First-principles data

Rh [Fm-3m], randomly placed Ir atoms on Rh sites, 5.8 per 100 lattice sites; GGA-PBEsol; d_min(Ir–Ir): 2.66 Å; closest Ir···Rh contact: 2.66 Å; d_min(Rh–Rh): 2.65 Å